Relaxed structures from a DFT study of Ruddlesden-Popper Sr5Ti4O13 with 1 La for Sr and 1 Al for Ti in 2 formula units; lowest arrangement found, stress-free

They can include metastable forms, forms that only their symmetry keeps from distorting, and reference structures, such as a clean host or a free molecule. Many lattices were held, and may come from another functional. Learned potentials proposed many of the starting structures, and made any amorphous part.

A crystal, started in the Ruddlesden–Popper n = 4 structure (1 Al, 1 La, 26 O, 9 Sr and 7 Ti atoms), loosely relaxed in PBEsol with the lattice free:
44
Lattice="3.8645 3.864 0.001 3.8641 -3.8636 -0.001 -1.9323 -1.9367 -17.9194" pbc="T T T"
O -1.921 -1.936 -17.898
O 1.902 -1.944 -17.895
Ti 5.786 -1.908 -15.966
O 2.205 -0.012 -15.951
O 1.639 -3.875 -15.942
O 3.854 -2.275 -15.928
Ti 1.931 -1.909 -15.925
O -0.01 -1.614 -15.875
O 5.75 -1.957 -14.038
O 1.955 -1.939 -14.002
Sr 3.856 0.016 -13.959
La 3.862 -3.837 -13.935
O 1.987 -3.849 -12.14
O 0.005 -1.94 -12.144
O 3.844 -1.917 -12.102
O 1.863 -0.014 -12.129
Al 1.925 -1.929 -12.03
Ti 5.788 -1.928 -12.011
Sr 3.857 -3.866 -10.32
Sr 3.857 0.006 -10.34
O 1.908 -1.939 -10.128
O 1.939 1.935 -10.099
O 3.865 -3.858 -7.839
O 3.847 -0.005 -7.842
Sr 1.925 -1.931 -7.705
Sr 5.789 -1.935 -7.65
Ti 3.857 -3.864 -5.921
O 3.813 -1.933 -5.855
Ti 3.857 -0.001 -5.913
O 5.789 -0.046 -5.868
O 3.9 1.932 -5.863
O 1.924 0.046 -5.845
O 3.841 -3.868 -3.898
Sr 1.925 -1.933 -3.907
Sr 5.79 -1.932 -3.899
O 3.87 0.004 -3.896
Ti 3.858 -3.86 -1.981
O 1.923 -0.198 -1.959
Ti 3.857 0.005 -1.96
O 4.052 -1.934 -1.949
O 5.789 0.195 -1.924
O 3.66 1.932 -1.941
Sr 1.925 -1.92 -0.024
Sr 5.79 -1.927 -0.014

A crystal, started in the Ruddlesden–Popper n = 4 structure (1 Al, 1 La, 26 O, 9 Sr and 7 Ti atoms), loosely relaxed in PBEsol with the lattice free:
44
Lattice="3.8767 3.8761 0.0003 3.8712 -3.8705 0.004 -1.9483 -1.9295 -17.858" pbc="T T T"
Ti 1.911 -1.929 -15.972
O 3.854 -1.765 -15.973
O 1.769 0.022 -15.98
O -0.025 -2.069 -15.86
Ti 5.787 -1.921 -15.87
O 2.063 -3.855 -15.844
O 5.732 -1.972 -13.96
O 1.964 -1.858 -13.96
Sr -0.01 0.005 -13.993
Sr 3.859 0.006 -13.992
O 1.889 -3.86 -12.056
O -0.026 -1.895 -12.057
Ti 1.92 -1.924 -12.008
O 3.855 -1.942 -11.964
Ti 5.793 -1.924 -11.957
O 1.942 0.021 -11.963
Sr 3.845 -3.865 -10.238
Sr 3.866 0.023 -10.228
O 1.869 -1.959 -10.033
O 5.831 -1.872 -10.023
O 3.909 -3.794 -7.76
O 3.807 -0.066 -7.747
Sr 1.927 -1.898 -7.584
Sr 5.77 -1.918 -7.572
Ti 3.856 -3.851 -5.825
Ti 3.863 0.029 -5.784
O 5.8 0.112 -5.836
O 3.744 1.953 -5.844
O 3.999 -1.926 -5.662
O 1.922 -0.073 -5.708
O -0.113 -0.108 -3.873
Sr 1.926 -1.92 -3.77
O 3.922 0.106 -3.846
La 5.823 -1.897 -3.715
O 3.856 -1.904 -2.059
O 1.945 0.097 -2.049
Ti 3.86 -3.857 -1.884
O 5.783 -0.052 -1.91
Al 3.865 0.019 -1.92
O 3.889 1.938 -1.887
O 3.923 -3.782 0.003
Sr 5.793 -1.919 -0.002
O 3.8 -0.063 -0.021
Sr 5.789 1.95 -0.017

A crystal, started in the Ruddlesden–Popper n = 4 structure (1 Al, 1 La, 26 O, 9 Sr and 7 Ti atoms), loosely relaxed in PBEsol with the lattice free:
44
Lattice="3.8689 3.8688 -0.0022 3.8701 -3.8701 0.0023 -1.9348 -1.924 -17.8732" pbc="T T T"
O 1.74 -3.896 -15.996
O -0.019 -1.787 -16.003
Ti 1.919 1.904 -15.977
O 3.849 -2.138 -15.918
Ti 1.914 -1.97 -15.871
O 2.086 -0.03 -15.934
O 1.868 -1.998 -13.986
Sr -0.012 -0.035 -13.999
Sr 3.856 -0.04 -14.016
O 1.964 1.946 -14.024
Al 1.912 -1.973 -12.054
O 3.834 -1.939 -12.105
O 1.922 -0.048 -12.094
Ti 1.918 1.9 -12.085
O 1.897 -3.886 -12.012
O -0.003 -2.011 -12.001
La 3.816 -0.081 -10.366
Sr -0.016 -0.027 -10.344
O 5.734 -1.992 -10.093
O 2 -1.89 -10.118
O 3.869 -0.016 -7.981
O -0.048 -0.064 -7.872
Sr 1.904 -1.975 -7.693
Sr 1.913 1.904 -7.668
Ti -0.027 -0.033 -5.961
O 3.821 -1.969 -5.94
O 5.775 -0.064 -5.891
O 1.915 -0.015 -5.942
Ti 3.841 -0.035 -5.874
O 3.868 1.892 -5.894
O 3.818 -0.067 -3.973
O 0.01 -0.015 -3.953
Sr 1.903 -1.963 -3.921
Sr 5.773 -1.964 -3.916
O 4.035 -1.973 -1.977
O 1.915 -0.225 -1.973
Ti -0.029 -0.031 -2.017
O 5.782 0.144 -2.04
O 3.664 1.894 -2.033
Ti 3.841 -0.032 -1.934
O 3.887 -0.01 -0.049
Sr 1.912 1.902 -0.023
Sr 5.779 1.896 -0.026
O 3.811 3.801 -0.048

A crystal, started in the Ruddlesden–Popper n = 4 structure (1 Al, 1 La, 26 O, 9 Sr and 7 Ti atoms), relaxed in PBEsol with the lattice free:
44
Lattice="3.8682 3.868 0.0008 3.8695 -3.8694 -0.0009 -1.9339 -1.938 -17.8877" pbc="T T T"
O 1.981 -1.953 -17.877
O 5.772 -1.948 -17.848
Sr 3.873 0.011 -17.779
La 3.869 -3.845 -17.742
O 2.039 -3.887 -15.977
O -0.012 -1.975 -15.991
O 1.838 0.02 -15.977
Ti 1.938 -1.93 -15.877
O 3.89 -1.885 -15.934
Al 5.808 -1.932 -15.909
Sr 3.873 -3.866 -14.026
O 1.915 -1.937 -13.993
Sr 3.874 0.001 -14.042
O 1.962 1.933 -14.007
O 3.868 -1.95 -12.065
O 1.956 -0.007 -12.05
Ti 1.941 1.935 -12.073
O 1.924 -3.863 -12.048
O 0.011 -1.919 -12.029
Ti 1.938 -1.933 -11.984
Sr 3.875 -3.865 -10.275
Sr 3.874 -0.005 -10.28
O 1.954 -1.933 -10.051
O 5.795 -1.939 -10.075
O 3.864 -3.874 -7.789
O 3.886 0.002 -7.795
Sr 1.94 -1.938 -7.603
Sr 1.939 1.936 -7.625
Ti 3.873 0.001 -5.868
O 3.922 -1.935 -5.817
O 1.941 -0.051 -5.823
Ti 0.005 0 -5.847
O 5.807 0.047 -5.793
O 3.826 1.931 -5.811
Sr 1.939 -1.927 -3.869
Sr 1.937 1.934 -3.86
O 0.027 -0.002 -3.847
O 3.854 -0.005 -3.85
Ti 3.866 -3.845 -1.878
O 3.594 -1.943 -1.903
O 5.809 -0.335 -1.885
Ti 3.876 0.025 -1.92
O 4.155 1.926 -1.902
O 1.941 0.317 -1.827

A crystal, started in the Ruddlesden–Popper n = 4 structure (AlLaSr9Ti7O26), relaxed in r2SCAN+rVV10 with the lattice free:
{"group": "C2", "cell": {"a": 5.478, "b": 35.852, "c": 5.48, "beta": 90.02}, "sites": [["Al", "2b", 0, 0.9456, 0.5], ["La", "2b", 0, 0.4969, 0.5], ["O", "2a", 0, 0.2822, 0], ["O", "2a", 0, 0.3923, 0], ["O", "2a", 0, 0.5006, 0], ["O", "2a", 0, 0.6085, 0], ["O", "2a", 0, 0.7187, 0], ["O", "2b", 0, 0.1085, 0.5], ["O", "2b", 0, 0.2185, 0.5], ["O", "2b", 0, 0.7828, 0.5], ["O", "2b", 0, 0.8927, 0.5], ["O", "2b", 0, 0.9998, 0.5], ["O", "4c", 0.2128, 0.553, 0.7128], ["O", "4c", 0.2182, 0.054, 0.7818], ["O", "4c", 0.2431, 0.4475, 0.2626], ["O", "4c", 0.2444, 0.9472, 0.2495], ["O", "4c", 0.2454, 0.6633, 0.2541], ["O", "4c", 0.2457, 0.1632, 0.2452], ["O", "4c", 0.2483, 0.338, 0.7498], ["O", "4c", 0.2497, 0.838, 0.7519], ["Sr", "2a", 0, 0.1089, 0], ["Sr", "2a", 0, 0.2136, 0], ["Sr", "2a", 0, 0.7883, 0], ["Sr", "2a", 0, 0.8937, 0], ["Sr", "2a", 0, 0.9979, 0], ["Sr", "2b", 0, 0.2881, 0.5], ["Sr", "2b", 0, 0.3931, 0.5], ["Sr", "2b", 0, 0.6088, 0.5], ["Sr", "2b", 0, 0.7142, 0.5], ["Ti", "2a", 0, 0.3362, 0], ["Ti", "2a", 0, 0.4448, 0], ["Ti", "2a", 0, 0.5547, 0], ["Ti", "2a", 0, 0.6648, 0], ["Ti", "2b", 0, 0.0534, 0.5], ["Ti", "2b", 0, 0.1642, 0.5], ["Ti", "2b", 0, 0.8388, 0.5]]}

A crystal, started in the Ruddlesden–Popper n = 4 structure (AlLaSr9Ti7O26), relaxed in LDA with the lattice free:
{"group": "C2", "cell": {"a": 5.419, "b": 35.46, "c": 5.421, "beta": 90.01}, "sites": [["Al", "2b", 0, 0.9456, 0.5], ["La", "2b", 0, 0.497, 0.5], ["O", "2a", 0, 0.2818, 0], ["O", "2a", 0, 0.3919, 0], ["O", "2a", 0, 0.5007, 0], ["O", "2a", 0, 0.6087, 0], ["O", "2a", 0, 0.7191, 0], ["O", "2b", 0, 0.1086, 0.5], ["O", "2b", 0, 0.2189, 0.5], ["O", "2b", 0, 0.7825, 0.5], ["O", "2b", 0, 0.8925, 0.5], ["O", "2b", 0, 0.9998, 0.5], ["O", "4c", 0.2063, 0.553, 0.7064], ["O", "4c", 0.2122, 0.0542, 0.7879], ["O", "4c", 0.2397, 0.4475, 0.2655], ["O", "4c", 0.2415, 0.9471, 0.2461], ["O", "4c", 0.2429, 0.6635, 0.2568], ["O", "4c", 0.243, 0.1633, 0.2427], ["O", "4c", 0.2469, 0.3377, 0.7484], ["O", "4c", 0.2482, 0.8378, 0.7532], ["Sr", "2a", 0, 0.1093, 0], ["Sr", "2a", 0, 0.2136, 0], ["Sr", "2a", 0, 0.7883, 0], ["Sr", "2a", 0, 0.8934, 0], ["Sr", "2a", 0, 0.9979, 0], ["Sr", "2b", 0, 0.2881, 0.5], ["Sr", "2b", 0, 0.3929, 0.5], ["Sr", "2b", 0, 0.6091, 0.5], ["Sr", "2b", 0, 0.7142, 0.5], ["Ti", "2a", 0, 0.336, 0], ["Ti", "2a", 0, 0.4447, 0], ["Ti", "2a", 0, 0.5547, 0], ["Ti", "2a", 0, 0.665, 0], ["Ti", "2b", 0, 0.0536, 0.5], ["Ti", "2b", 0, 0.1645, 0.5], ["Ti", "2b", 0, 0.8385, 0.5]]}
